Q: What does RPA@r²SCAN give for Pd$_2$Se$_3$ (R$\bar{3}$m)?
A: The formation energy is -0.23 eV per atom.

Task: estimate the PET-OMat-S (machine-learned potential) result for Cu$_5$Co$_3$Ni$_6$ (Cm).
Answer: formation energy 0.06 eV per atom

Q: What does RPA@r²SCAN give for NiAuPd$_3$Al (P$\bar{6}$m2) (remark: doubtful: it includes the strain energy of another functional's geometry)?
A: The formation energy is -0.27 eV per atom.

Q: What does WC give for Nb$_2$TaW$_6$ (C2/m) (remark: doubtful: it includes the strain energy of another functional's geometry)?
A: The formation energy is -0.07 eV per atom.

Q: What does DFT (PBEsol) give for BaSrCo$_2$Rh$_4$In$_8$ (P2/m)?
A: The formation energy is -0.26 eV per atom.

Q: What does AM05 give for CaPdAl$_6$ (P4/mmm)?
A: The formation energy is -0.33 eV per atom.

Task: estimate the SevenNet-l3i5 (machine-learned potential) result for Ga$_7$AlP$_4$Bi$_4$ (R3m).
Answer: formation energy -0.10 eV per atom

Q: What does hybrid DFT (HSE06) give for SrLaPSe (R3m)?
A: The formation energy is -1.96 eV per atom.

Task: estimate the DFT (PBEsol) result for ZrSi$_3$C$_2$Ge$_2$ (P$\bar{4}$m2).
Answer: formation energy 0.00 eV per atom

Q: What does optB88-vdW give for Ag$_2$InGaSe$_4$ (I$\bar{4}$) (remark: doubtful: it includes the strain energy of another functional's geometry)?
A: The formation energy is -0.32 eV per atom.

Q: What does LAK give for Pd$_2$AuCoSn$_4$ (P$\bar{3}$m1) (remark: doubtful: it includes the strain energy of another functional's geometry)?
A: The formation energy is -0.03 eV per atom.

Q: What does PET-OMat-S (machine-learned potential) give for Ti$_4$Zr$_4$CN (C2/m)?
A: The formation energy is -0.56 eV per atom.